Simulation summary

the gas-phase reaction Pb(NEtMe)4 → Pb(NEtMe)3 + NEtMe
functional: a collision-limit estimate on ωB97M-V//PBE0-D3(BJ)
remark: not checked against measurements
log10 of an upper bound on the high-pressure rate constant in s⁻¹ (200 °C): 8.4
log10 of an upper bound on the high-pressure rate constant in s⁻¹ (300 °C): 10.7
log10 of an upper bound on the high-pressure rate constant in s⁻¹ (400 °C): 12.2

nitrided SiO₂/4H-SiC (polar faces), Si atom (bonded to 4 C at 1.88 to 1.94 Å; 2.1 Å from the defect's centre; 3.1 Å into the 4H-SiC from the interface at the Si face (0001) of 4H-SiC) at interstitial H (charge +1; 4.5 Å into the 4H-SiC from the interface at the Si face (0001) of 4H-SiC) in a stack
functional: PBEsol ΔSCF on HSE06 geometries
remark: atoms' shifts narrowly missed their lab check; one small model of the interface; the frozen core made Si's shifts 12% too large in test molecules
core-level Si 2p binding-energy shift (relative to the mean line inside the 4H-SiC without the defect): 0.78 eV
initial-state part of the Si 2p shift (relative to the mean line inside the 4H-SiC without the defect): 0.83 eV
final-state (screening) part of the Si 2p shift (relative to the mean line inside the 4H-SiC without the defect): -0.05 eV